Simulation summary

Formula & Space group & Theory & Calculated lowest direct band-gap energy E$_{dir}$ [eV] \\
\hline
Pb$_4$S$_3$Te & Amm2 & M06-HF & 5.479 \\